B3LYP-D4/C-PCM gives the second intermediate in the aqueous cleavage of the Ga-O bond of Ga(OH)2(H2O)-OGa(OH)2(H2O) (a cluster model of Ga2O3) by NH2OH (by its O) (3 further explicit waters, etchant at 1 mol/L, a path on which the metal first binds the new group; at this point: with the bond whole and a new group other than water on the metal) a Ga-O bond distance (bond to the leaving group) of 1.889 angstrom. HSE gives the Cl-for-O substitution in amorphous Ga-Zn oxide with 1 Ga to every 5 Zn (at an O site with original Zn–O bond lengths of 1.82, 2.05, 2.12 and 2.18 Å) (remark: a learned potential made the glass; not checked against measurements; one site in one model; in a larger cell the conduction band may take its electrons) a (1+/1-) CTL below the CBM of -0.24 eV. B2GP-PLYP-D3(BJ)//ωB97X-D3(BJ) gives gaseous FeF2(CO)2 (name: dicarbonyldifluoroiron) (remark: not checked against measurements) an IE_v of 9.41 eV and a vertical electron affinity EA_v of 0.33 eV. PBE0-D3(BJ)/SMD//B3LYP-D4 predicts that the aqueous cleavage of the Si-Si bond of SiH(OSiH3)(SiH3)-SiH3 (a cluster model of silicon's native oxide) by water (alt. to lowest path found, associative mechanism, pure H₂O, 3 additional explicit H₂O) (remark: this method missed its lab check) has a maximum Gibbs energy rise from the reactants or any minimum to a later transition state at 25 °C of 106.4 kJ/mol. LAK on r2SCAN geometries gives a Zn atom (neighbours O at 1.87, 1.89 and 1.90 Å; nearest metal Zn at 3.00 Å; 2.59 Å from the defect) at an O vacancy (charge +2; the missing O was bonded to 2 In, 1 Ga and 1 Zn; nearest metals In at 2.4 Å, In at 2.5 Å, Zn at 2.6 Å, Ga at 2.8 Å and Zn at 2.9 Å) in amorphous 2:1:3 indium-gallium-zinc oxide (remark: such values missed their lab check; a learned potential made the glass) a ⁶⁷Zn quadrupole coupling C_Q (eQV_zz/h) of 56.7 MHz and an asymmetry ηQ of the quadrupole coupling tensor of 0.23. LAK on r2SCAN geometries gives a Ga atom (bonded to 4 O; 3.95 Å from the defect) at an O vacancy holding two H (charge 0; as two H on metals; the missing O was bonded to 1 In and 2 Ga; nearest metals Ga at 1.9 Å, Ga at 2.0 Å, In at 2.2 Å, In at 3.5 Å and Ga at 3.7 Å) in amorphous indium-gallium oxide (1:1 In:Ga) (remark: such values missed their lab check; a learned potential made the glass) a ⁷¹Ga quadrupolar coupling constant C_Q of 8.5 MHz. HSE06 on r2SCAN+rVV10 geometries gives layered hexagonal AlN alloyed with Sc (33.3% of the cation sublattice), flat layers imposed (no applied stress, one SQS realization with cell contents Al32Sc16N48) (remark: not checked against measurements) a ΔE vs. wurtzite (B4) of 74.1 meV per formula unit. harmonic transition-state theory on rev-vdW-DF2 gives the reaction chain-C6* → 2 CCC* on Si-terminated C54-TiSi2(111) (chain-C6: a chain of bare carbon atoms) (remark: this method missed its lab check on barriers; the surface itself rearranges; a much lower path may exist) a 200 °C forward rate constant, log10(k/s⁻¹) of -3.6, a 300 °C forward rate constant, log10(k/s⁻¹) of -0.5, a 400 °C forward rate constant, log10(k/s⁻¹) of 1.7 and a log10 of the reverse rate constant in s⁻¹ at 300 °C, per site at unit coverages of -1.2. r²SCAN gives Mg substituting for Si complexed with a Si antisite on the N site in beta-silicon nitride (q = +1, point group Cs) a length of the shortest Si–N bond at the defect center of 1.877 angstrom and a net integrated spin magnetization of 0 μB. r2SCAN with spin–orbit coupling predicts that Ir3Sn7 (Im-3m, No. 229) (r2SCAN-relaxed structure) has a ⟨vF⟩ of 3.62 ×10⁵ m/s. harmonic transition-state theory on optB88-vdW//rev-vdW-DF2 predicts that the elementary step SiBrCl3* + * → SiCl3* + Br* on Mo3Si(110) with Si termination (remark: the same calculation in rev-vdW-DF2 missed its lab check on barriers; DFT didn't follow the whole path) has a log10 of the reverse rate constant in s⁻¹ at 300 °C, per site at unit coverages of -1.1 and a log10 of the reactive sticking coefficient at 300 °C of -1.2. harmonic transition-state theory on r2SCAN+rVV10//rev-vdW-DF2 gives CH3C(CH3)NC(CH3)(O)O(a) → CH3C(CH3)N(a) + CH3C(O)O(a) on the copper (111) surface (remark: the same calculation in rev-vdW-DF2 missed its lab check on barriers) a 200 °C forward rate constant, log10(k/s⁻¹) of 10.1, a 300 °C forward rate constant, log10(k/s⁻¹) of 10.6, a 400 °C forward rate constant, log10(k/s⁻¹) of 10.9 and a log10 of the reverse rate constant in s⁻¹ at 300 °C, per site at unit coverages of -3.8. r2SCAN+rVV10 predicts that wurtzite Al0.75Sc0.25N with O on 6.25% of the anion sites and compensating vacancies on 2.08% of the cation sites ((0001) film at -1% biaxial strain, one quasi-random Al35Sc12N45O3 cell) has a mean Born effective charge of O, ⊥ c of -2.03 e and a mean Born dynamical charge of O along [0001] or [001] (c axis) of -2.82 e. LDA on r2SCAN+rVV10 geometries predicts that an isolated slab of 8 cation layers cleaved from bulk brookite TiO2 parallel to (100) (orientation given in the axes of a 9.2 × 5.4 × 5.1 Å cell, both faces clean) (remark: not checked against measurements; these methods wrongly put other TiO2 phases below rutile) has a relative energy E_rel (bulk P42/mnm rutile = 0) of 230.9 meV per cation and an excess energy of the underlying bulk polymorph over bulk rutile (P42/mnm) of -31.7 meV per cation. PBE0-D3(BJ)//ωB97X-D3(BJ) predicts that the gas-phase dissociative electron attachment e⁻ + TeBr4 → TeBr3 + Br⁻ (remark: not checked against measurements) has a 0 K thermochemical threshold energy of -1.42 eV. dielectric-dependent range-separated hybrid r2SCAN predicts that substitutional OH on the S site in a freestanding 2H-MoS2 monolayer (remark: a charge is only barely stable; such values missed their lab check) has a (0/1-) CTL above the VBM of 2.67 eV, a (0/1-) CTL below the CBM of 0.08 eV and a vacuum-aligned ε(0/-1) of -3.99 eV. LAK on r2SCAN geometries predicts that an O atom (neighbours In at 2.06 Å (which has 5 O), In at 2.07 Å (5 O), In at 2.14 Å (5 O); 1.8 Å from the defect) at an O vacancy holding one H (charge 0; as H on metal; the missing O was bonded to 4 In; nearest metals In at 1.9 Å, In at 2.0 Å, In at 2.4 Å, In at 3.8 Å and In at 3.8 Å) in amorphous indium-gallium oxide (3:1 In:Ga) (remark: not checked against measurements; a learned potential made the glass; it may ionize in a larger cell; this form is never the stable one in HSE06) has a contact hyperfine parameter for O-17 of -52.4 MHz, a principal value of A(¹⁷O) with the smallest magnitude of -45.8 MHz, an intermediate-magnitude principal value of the ¹⁷O hyperfine tensor of -46.3 MHz and an oxygen-17 principal hyperfine parameter A of largest magnitude of -65.0 MHz. B2GP-PLYP-D3(BJ)//ωB97X-D3(BJ) predicts that SiF2ClI → SiF2I + Cl (gas phase) (remark: not checked against measurements) has a dissociation energy at 0 K of 4.69 eV. r2SCAN-D4//PBE0-D3(BJ) predicts that the gas-phase reaction AlH2(NHtBu) → AlH2(NH2) + Me2C=CH2 (remark: not checked against measurements) has a reaction enthalpy change, ΔH_rxn (298 K) of 58.6 kJ/mol. RPBE//rev-vdW-DF2 predicts that the elementary step HCO* + * → CH* + O* on Al3Ti(110) with Al termination (remark: not checked against measurements) has a surface reaction energy ΔE, each adsorbate in its own cell of -1.79 eV. r²SCAN predicts that off-center F_W in tungsten (Im-3m, No. 229) (remark: not checked against measurements) has a formation energy relative to the most stable F site of 0.00 eV. r2SCAN ΔSCF on r2SCAN+rVV10 geometries gives an N atom (in C9H24HfN3; bonded to 2 C and Hf) of the adsorbed product of the step Hf(NEtMe)4 → Hf(NEtMe)3* + NEtMe* on clean α-Al2O3(0001) (adsorption density 0.73 nm⁻²) (remark: not checked against measurements; the product may have lower forms) a binding-energy offset of the N 1s photoemission line from that of N bonded to one Hf and 2 C in Hf(NMeEt)4 gas of -0.14 eV, an initial-state term ΔE_init of the N 1s binding-energy shift from N with 2 C and one Hf as nearest neighbours in Hf(NEtMe)4 vapour of 0.65 eV and a screening part of the N 1s CLS (ref. N bonded to 2 C and Hf in TEMAH gas) of -0.79 eV. r2SCAN-D4/SMD//B3LYP-D4 predicts that the aqueous cleavage of the Si-O bond of Si(OSiH3)2Cl-OSiH3 (a cluster model of SiO2) by water (3 further explicit waters, in pure water, associative path) (remark: this method missed its lab check) has a ΔG(TS4) vs. separated reactants (Si–O cleavage, 25 °C) of 57.0 kJ/mol and a ΔG of the product complex vs. separated reactants (25 °C) of 23.8 kJ/mol. r2SCAN+rVV10 gives the reaction GeCl2(g) + Cl* → GeCl3* (insertion in a surface bond) at a surface Ge atom next to Si on (001)-oriented silicon with a chemisorbed chlorine adlayer (2×1 reconstruction) (slab area 2.36 nm² per cell) a length of the new Ge-Ge bond in the product of 2.45 Å and a product bond length r(Ge–Cl) for the newly formed bond of 2.16 angstrom.